First-principles data

At the r2SCAN+rVV10 with HSE06 band edges level, C2/m CoGe(100) on P42/mnm FeF2(101) (remark: this method failed a lab check: a barrier's change between two metals on one substrate) shows an electron barrier of 2.11 eV and a hole barrier of 1.60 eV.
According to r2SCAN+rVV10 with HSE06 band edges, a film of ZrSi2(010) (Cmcm) on PbZrO3(001) (Pbam) (remark: this method failed a lab check: a barrier's change between two metals on one substrate) has an electron barrier of 0.434 eV and a hole barrier of 3.10 eV.